With DFT (r2SCAN), we obtain for KTi3N4 (P6_3/mmc) a degree of elongation of the equilibrium particle shape of 1, an ECS flatness of 2.33, a percentage of total facet area from the dominant form in the equilibrium morphology of 56 %, an area-averaged γ of the equilibrium crystal shape (ECS) of 0.96 J m-2 and an energy of formation for a particle 5 nanometres in size of -1.429 eV/atom. With DFT (r2SCAN), we obtain for Ga7AlO12 (P-1) a degree of elongation of the equilibrium particle shape of 1.19, an ECS flatness of 1.48, a percentage of total facet area from the dominant form in the equilibrium morphology of 43 %, an area-averaged γ of the equilibrium crystal shape (ECS) of 0.97 J m-2, an energy of formation for a particle 5 nanometres in size of -2.146 eV/atom and a sphericity (Wulff construction) of 0.81. Calculations on Nd6IrTe5 (C2/m) with r2SCAN+rVV10 yield a degree of elongation of the equilibrium particle shape of 1.09, an ECS flatness of 1.06, a percentage of total facet area from the dominant form in the equilibrium morphology of 43 %, an area-averaged γ of the equilibrium crystal shape (ECS) of 0.75 J m-2, an energy of formation for a particle 5 nanometres in size of -1.383 eV/atom and a sphericity (Wulff construction) of 0.89. Calculations on CsMg4B3N6 (C2/m) with DFT (r2SCAN) (remark: with most of the surface rearranged) yield a degree of elongation of the equilibrium particle shape of 1.42, an ECS flatness of 1.39, a percentage of total facet area from the dominant form in the equilibrium morphology of 32 %, an area-averaged γ of the equilibrium crystal shape (ECS) of 0.58 J m-2, an energy of formation for a particle 5 nanometres in size of -0.912 eV/atom and a sphericity (Wulff construction) of 0.89. Calculations on SnV6O12 (R-3) with DFT (r2SCAN) yield a degree of elongation of the equilibrium particle shape of 1, an ECS flatness of 1.03, an area-averaged γ of the equilibrium crystal shape (ECS) of 0.93 J m-2 and an energy of formation for a particle 5 nanometres in size of -2.401 eV/atom. Calculations on CsZr12Ge12Sb8Te4 (I4/mmm) with r2SCAN+rVV10 yield a degree of elongation of the equilibrium particle shape of 1, an ECS flatness of 4.57, a percentage of total facet area from the dominant form in the equilibrium morphology of 69 %, an area-averaged γ of the equilibrium crystal shape (ECS) of 0.60 J m-2, an energy of formation for a particle 5 nanometres in size of -0.627 eV/atom and a sphericity (Wulff construction) of 0.65. Calculations on NiRu3Os6Cu6Zn2H2 (P3m1) with DFT (r2SCAN) yield a degree of elongation of the equilibrium particle shape of 1, an ECS flatness of 2.33, a percentage of total facet area from the dominant form in the equilibrium morphology of 54 %, an area-averaged γ of the equilibrium crystal shape (ECS) of 1.57 J m-2, an energy of formation for a particle 5 nanometres in size of 0.199 eV/atom and a sphericity (Wulff construction) of 0.79. With DFT (r2SCAN), we obtain for La4FeIr5 (C2/m) a degree of elongation of the equilibrium particle shape of 1.05, an ECS flatness of 1.14, a percentage of total facet area from the dominant form in the equilibrium morphology of 21 %, an area-averaged γ of the equilibrium crystal shape (ECS) of 1.21 J m-2, an energy of formation for a particle 5 nanometres in size of -0.440 eV/atom and a sphericity (Wulff construction) of 0.95. With DFT (r2SCAN), we obtain for Pd3S2 (R32) (remark: with most of the surface rearranged) a degree of elongation of the equilibrium particle shape of 1.05, an ECS flatness of 1, a percentage of total facet area from the dominant form in the equilibrium morphology of 51 %, an area-averaged γ of the equilibrium crystal shape (ECS) of 0.60 J m-2, an energy of formation for a particle 5 nanometres in size of -0.195 eV/atom and a sphericity (Wulff construction) of 0.95. With DFT (r2SCAN), we obtain for Sc10C5Sb4HF (P-3m1) a degree of elongation of the equilibrium particle shape of 1, an ECS flatness of 5.64, a percentage of total facet area from the dominant form in the equilibrium morphology of 76 % and an area-averaged γ of the equilibrium crystal shape (ECS) of 0.43 J m-2. Calculations on CdAl (P-3m1) with r2SCAN+rVV10 yield a degree of elongation of the equilibrium particle shape of 1, an ECS flatness of 1.64, a percentage of total facet area from the dominant form in the equilibrium morphology of 39 %, an area-averaged γ of the equilibrium crystal shape (ECS) of 0.70 J m-2, an energy of formation for a particle 5 nanometres in size of 0.154 eV/atom and a sphericity (Wulff construction) of 0.87. With DFT (r2SCAN), we obtain for RbNi12CuZn9Sb2 (P4mm) a degree of elongation of the equilibrium particle shape of 1, an ECS flatness of 4.49, a percentage of total facet area from the dominant form in the equilibrium morphology of 69 %, an area-averaged γ of the equilibrium crystal shape (ECS) of 0.66 J m-2, an energy of formation for a particle 5 nanometres in size of -0.125 eV/atom and a sphericity (Wulff construction) of 0.65. Calculations on Ba2Zr2O5 (P4/mmm) with DFT (r2SCAN) (remark: with most of the surface rearranged) yield a degree of elongation of the equilibrium particle shape of 1, an ECS flatness of 1.27, a percentage of total facet area from the dominant form in the equilibrium morphology of 33 %, an area-averaged γ of the equilibrium crystal shape (ECS) of 1.08 J m-2, an energy of formation for a particle 5 nanometres in size of -3.094 eV/atom and a sphericity (Wulff construction) of 0.93. Calculations on Ca2PdC6 (P-6m2) with DFT (r2SCAN) yield a degree of elongation of the equilibrium particle shape of 1, an ECS flatness of 3.25, a percentage of total facet area from the dominant form in the equilibrium morphology of 50 %, an area-averaged γ of the equilibrium crystal shape (ECS) of 0.71 J m-2, an energy of formation for a particle 5 nanometres in size of -0.055 eV/atom and a sphericity (Wulff construction) of 0.74. With r2SCAN+rVV10, we obtain for chalcopyrite CuInSe2 (I-42d) a degree of elongation of the equilibrium particle shape of 1.18, an ECS flatness of 1, a percentage of total facet area from the dominant form in the equilibrium morphology of 42 %, an area-averaged γ of the equilibrium crystal shape (ECS) of 0.57 J m-2, an energy of formation for a particle 5 nanometres in size of -0.425 eV/atom and a sphericity (Wulff construction) of 0.93. Calculations on Ti24Ge5N21 (P3m1) with DFT (r2SCAN) yield a degree of elongation of the equilibrium particle shape of 1, an ECS flatness of 2.25, a percentage of total facet area from the dominant form in the equilibrium morphology of 50 %, an area-averaged γ of the equilibrium crystal shape (ECS) of 1.64 J m-2, an energy of formation for a particle 5 nanometres in size of -1.529 eV/atom and a sphericity (Wulff construction) of 0.81. Calculations on GdCuO3 (R-3c) with r2SCAN+U+rVV10 yield a degree of elongation of the equilibrium particle shape of 1, an ECS flatness of 1.06, a percentage of total facet area from the dominant form in the equilibrium morphology of 47 %, an area-averaged γ of the equilibrium crystal shape (ECS) of 1.52 J m-2, an energy of formation for a particle 5 nanometres in size of -2.096 eV/atom and a sphericity (Wulff construction) of 0.93. With DFT (r2SCAN), we obtain for Sc8C4N (R-3m) a degree of elongation of the equilibrium particle shape of 1, an ECS flatness of 1.13, an area-averaged γ of the equilibrium crystal shape (ECS) of 1.21 J m-2 and an energy of formation for a particle 5 nanometres in size of -0.635 eV/atom. With DFT (r2SCAN), we obtain for KMn5Ge3 (P4/nmm) a degree of elongation of the equilibrium particle shape of 1, an ECS flatness of 2.25, a percentage of total facet area from the dominant form in the equilibrium morphology of 54 %, an area-averaged γ of the equilibrium crystal shape (ECS) of 0.62 J m-2, an energy of formation for a particle 5 nanometres in size of -0.007 eV/atom and a sphericity (Wulff construction) of 0.82. Calculations on Zr9Be8PbSi8Bi (P2/m) with DFT (r2SCAN) yield a degree of elongation of the equilibrium particle shape of 1.06, an ECS flatness of 7, a percentage of total facet area from the dominant form in the equilibrium morphology of 80 %, an area-averaged γ of the equilibrium crystal shape (ECS) of 0.63 J m-2, an energy of formation for a particle 5 nanometres in size of -0.559 eV/atom and a sphericity (Wulff construction) of 0.51. With rev-vdW-DF2, we obtain for Nb3Se2 (I4/mmm) a degree of elongation of the equilibrium particle shape of 1, an ECS flatness of 5.31, a percentage of total facet area from the dominant form in the equilibrium morphology of 72 %, an area-averaged γ of the equilibrium crystal shape (ECS) of 0.53 J m-2, an energy of formation for a particle 5 nanometres in size of -0.493 eV/atom and a sphericity (Wulff construction) of 0.61. Calculations on CaNi4O8 (R-3m) with r2SCAN+U+rVV10 yield a degree of elongation of the equilibrium particle shape of 1, an ECS flatness of 1.07, an area-averaged γ of the equilibrium crystal shape (ECS) of 1.15 J m-2, an energy of formation for a particle 5 nanometres in size of -1.125 eV/atom and a sphericity (Wulff construction) of 0.90. With r2SCAN+rVV10, we obtain for Ta8InTe (P4_2/m) a degree of elongation of the equilibrium particle shape of 1.04, an ECS flatness of 1, an area-averaged γ of the equilibrium crystal shape (ECS) of 2.45 J m-2, an energy of formation for a particle 5 nanometres in size of 0.315 eV/atom and a sphericity (Wulff construction) of 0.97. Calculations on Sc5O2 (C2/c) with DFT (r2SCAN) yield a degree of elongation of the equilibrium particle shape of 1.17, an ECS flatness of 1, a percentage of total facet area from the dominant form in the equilibrium morphology of 29 %, an area-averaged γ of the equilibrium crystal shape (ECS) of 1.22 J m-2, an energy of formation for a particle 5 nanometres in size of -1.626 eV/atom and a sphericity (Wulff construction) of 0.93.